{"compound": "Bi3InS6", "space_group": "R3m", "method": "HSE06 with spin–orbit coupling", "600 K intrinsic carrier concentration [cm^-3]": 1.3e+16, "900 K intrinsic carrier concentration [cm^-3]": 3.8e+17}
{"compound": "ZrCuSiAs-type LaZnAsO", "space_group": "P4/nmm", "method": "HSE06 with spin–orbit coupling", "600 K intrinsic carrier concentration [cm^-3]": 2.1e+14, "900 K intrinsic carrier concentration [cm^-3]": 2.3e+16}
{"compound": "BiInAl2S6", "space_group": "C2/c", "method": "r2SCAN with spin–orbit coupling", "900 K intrinsic carrier concentration [cm^-3]": 5.7e+15}
{"compound": "rhodium phosphate", "space_group": "Imma", "method": "r2SCAN with spin–orbit coupling", "remark": "The undoped crystal's own electrons and holes change the coefficient by 10 μV/K or more up to 10¹⁸ per cm³ at 900 K, and the second set's often at heavier doping and lower temperature too. Those values hang on the gap, and on giving electrons and holes the same relaxation time. r2SCAN usually makes a gap too narrow. HSE06 gives these bands a gap of 3.14 eV", "900 K intrinsic carrier concentration [cm^-3]": 7.7e+16}
{"compound": "LaAs2P3", "space_group": "P21/m", "method": "r2SCAN with spin–orbit coupling", "remark": "The undoped crystal's own electrons and holes change the coefficient by 10 μV/K or more up to 10²⁰ per cm³ at 300 K, up to 10²⁰ at 600 K and up to 10²⁰ at 900 K, and the second set's often at heavier doping and lower temperature too. Those values, of which some even have their sign reversed, hang on the overlap, and on giving electrons and holes the same relaxation time. r2SCAN can close a real gap. HSE06 gives these bands a gap of 0.09 eV", "300 K intrinsic carrier concentration [cm^-3]": 4.4e+19, "600 K intrinsic carrier concentration [cm^-3]": 8.9e+19, "900 K intrinsic carrier concentration [cm^-3]": 1.5e+20}
{"compound": "Nb2C", "space_group": "P-3m1", "method": "r2SCAN with spin–orbit coupling", "remark": "The undoped crystal's own electrons and holes change the coefficient by 10 μV/K or more up to 10²¹ per cm³ at 300 K, up to 10²¹ at 600 K and up to 10²¹ at 900 K, and the second set's often at heavier doping and lower temperature too. Those values, of which some even have their sign reversed, hang on the overlap, and on giving electrons and holes the same relaxation time. r2SCAN can close a real gap. HSE06 gives these bands no gap", "300 K intrinsic carrier concentration [cm^-3]": 1.3e+21, "600 K intrinsic carrier concentration [cm^-3]": 1.4e+21, "900 K intrinsic carrier concentration [cm^-3]": 1.7e+21}
{"compound": "BaP3", "space_group": "C2/m", "method": "HSE06 with spin–orbit coupling", "600 K intrinsic carrier concentration [cm^-3]": 1.4e+15, "900 K intrinsic carrier concentration [cm^-3]": 1.2e+17}
{"compound": "half-Heusler YNiBi", "method": "HSE06 with spin–orbit coupling", "300 K intrinsic carrier concentration [cm^-3]": 1e+18, "600 K intrinsic carrier concentration [cm^-3]": 1.3e+19, "900 K intrinsic carrier concentration [cm^-3]": 3.8e+19}
{"compound": "SrCaSi", "space_group": "Pnma", "method": "HSE06 with spin–orbit coupling", "600 K intrinsic carrier concentration [cm^-3]": 1.2e+16, "900 K intrinsic carrier concentration [cm^-3]": 4.5e+17}
{"compound": "TlCu3Se2", "space_group": "C2/m", "method": "r2SCAN with spin–orbit coupling", "remark": "The undoped crystal's own electrons and holes change the coefficient by 10 μV/K or more up to 10¹⁹ per cm³ at 300 K, up to 10²⁰ at 600 K and up to 10²⁰ at 900 K, and the second set's often at heavier doping and lower temperature too. Those values, of which some even have their sign reversed, hang on the gap, and on giving electrons and holes the same relaxation time. r2SCAN usually makes a gap too narrow. HSE06 gives these bands a gap of 0.62 eV", "300 K intrinsic carrier concentration [cm^-3]": 9.9e+17, "600 K intrinsic carrier concentration [cm^-3]": 1.7e+19, "900 K intrinsic carrier concentration [cm^-3]": 6.4e+19}
{"compound": "ZrGeTe4", "space_group": "Cmc21", "method": "r2SCAN with spin–orbit coupling", "remark": "The undoped crystal's own electrons and holes change the coefficient by 10 μV/K or more up to 10¹⁹ per cm³ at 600 K and up to 10¹⁹ at 900 K, and the second set's often at heavier doping and lower temperature too. Those values, of which some even have their sign reversed, hang on the gap, and on giving electrons and holes the same relaxation time. r2SCAN usually makes a gap too narrow. HSE06 gives these bands a gap of 0.62 eV", "300 K intrinsic carrier concentration [cm^-3]": 6.4e+15, "600 K intrinsic carrier concentration [cm^-3]": 1e+18, "900 K intrinsic carrier concentration [cm^-3]": 8.5e+18}
{"compound": "Cu2ZnSiSe4", "space_group": "I-42m", "method": "HSE06 with spin–orbit coupling", "900 K intrinsic carrier concentration [cm^-3]": 2.3e+15}
{"compound": "Sr5Bi2O2", "space_group": "P4/mmm", "method": "HSE06 with spin–orbit coupling", "300 K intrinsic carrier concentration [cm^-3]": 1.5e+13, "600 K intrinsic carrier concentration [cm^-3]": 2.3e+16, "900 K intrinsic carrier concentration [cm^-3]": 3.9e+17}
{"compound": "tantalum nitride", "space_group": "P-62m", "method": "HSE06 with spin–orbit coupling", "300 K intrinsic carrier concentration [cm^-3]": 1.7e+21, "600 K intrinsic carrier concentration [cm^-3]": 1.7e+21, "900 K intrinsic carrier concentration [cm^-3]": 1.8e+21}
{"compound": "Cu2Al2Te3Se", "space_group": "C2", "method": "r2SCAN with spin–orbit coupling", "900 K intrinsic carrier concentration [cm^-3]": 7.8e+15}
{"compound": "ZrTi2Ni4As4", "space_group": "Pm", "method": "HSE06 with spin–orbit coupling", "300 K intrinsic carrier concentration [cm^-3]": 2.9e+20, "600 K intrinsic carrier concentration [cm^-3]": 3.7e+20, "900 K intrinsic carrier concentration [cm^-3]": 5.2e+20}
{"compound": "Sc2OSe2", "space_group": "C2/m", "method": "HSE06 with spin–orbit coupling", "900 K intrinsic carrier concentration [cm^-3]": 7.8e+14}
{"compound": "YSc2N3", "space_group": "P-3m1", "method": "HSE06 with spin–orbit coupling", "600 K intrinsic carrier concentration [cm^-3]": 6.9e+15, "900 K intrinsic carrier concentration [cm^-3]": 2.7e+17}
{"compound": "TmNiSb", "space_group": "F-43m", "method": "r2SCAN with spin–orbit coupling", "remark": "The undoped crystal's own electrons and holes change the coefficient by 10 μV/K or more up to 10¹⁹ per cm³ at 600 K and up to 10²⁰ at 900 K, and the second set's often at heavier doping and lower temperature too. Those values hang on the gap, and on giving electrons and holes the same relaxation time. In the DFT code and without spin-orbit coupling, HSE06 gives these bands a gap of 0.41 eV", "300 K intrinsic carrier concentration [cm^-3]": 4.5e+16, "600 K intrinsic carrier concentration [cm^-3]": 3.9e+18, "900 K intrinsic carrier concentration [cm^-3]": 2.2e+19}
{"compound": "CuAlZrS4", "space_group": "Imma", "method": "r2SCAN with spin–orbit coupling", "remark": "The undoped crystal's own electrons and holes change the coefficient by 10 μV/K or more up to 10¹⁸ per cm³ at 300 K, up to 10¹⁹ at 600 K and up to 10²⁰ at 900 K, and the second set's often at heavier doping and lower temperature too. Those values, of which some even have their sign reversed, hang on the gap, and on giving electrons and holes the same relaxation time. r2SCAN usually makes a gap too narrow. HSE06 gives these bands a gap of 0.86 eV", "300 K intrinsic carrier concentration [cm^-3]": 1.6e+17, "600 K intrinsic carrier concentration [cm^-3]": 4.5e+18, "900 K intrinsic carrier concentration [cm^-3]": 2e+19}
{"compound": "Ge2As2Te5", "space_group": "P-3m1", "method": "r2SCAN with spin–orbit coupling", "remark": "The undoped crystal's own electrons and holes change the coefficient by 10 μV/K or more up to 10¹⁸ per cm³ at 300 K, up to 10¹⁹ at 600 K and up to 10²⁰ at 900 K, and the second set's often at heavier doping and lower temperature too. Those values hang on the gap, and on giving electrons and holes the same relaxation time. r2SCAN usually makes a gap too narrow. HSE06 gives these bands a gap of 0.37 eV", "300 K intrinsic carrier concentration [cm^-3]": 3e+17, "600 K intrinsic carrier concentration [cm^-3]": 9.2e+18, "900 K intrinsic carrier concentration [cm^-3]": 4.4e+19}
{"compound": "silver indium sulfide", "space_group": "R-3m", "method": "HSE06 with spin–orbit coupling", "600 K intrinsic carrier concentration [cm^-3]": 2.7e+16, "900 K intrinsic carrier concentration [cm^-3]": 8.6e+17}
{"compound": "silver selenate", "space_group": "Fddd", "method": "r2SCAN with spin–orbit coupling", "remark": "The undoped crystal's own electrons and holes change the coefficient by 10 μV/K or more up to 10¹⁸ per cm³ at 600 K and up to 10¹⁹ at 900 K, and the second set's often at heavier doping and lower temperature too. Those values, of which some even have their sign reversed, hang on the gap, and on giving electrons and holes the same relaxation time. r2SCAN usually makes a gap too narrow. HSE06 gives these bands a gap of 2.16 eV", "600 K intrinsic carrier concentration [cm^-3]": 3.6e+16, "900 K intrinsic carrier concentration [cm^-3]": 1.1e+18}
{"compound": "In3AsTeSe2", "space_group": "Cm", "method": "r2SCAN with spin–orbit coupling", "remark": "The undoped crystal's own electrons and holes change the coefficient by 10 μV/K or more up to 10¹⁹ per cm³ at 900 K, and the second set's often at heavier doping and lower temperature too. Those values hang on the gap, and on giving electrons and holes the same relaxation time. r2SCAN usually makes a gap too narrow. HSE06 gives these bands a gap of 1.10 eV", "600 K intrinsic carrier concentration [cm^-3]": 2.3e+16, "900 K intrinsic carrier concentration [cm^-3]": 4.7e+17}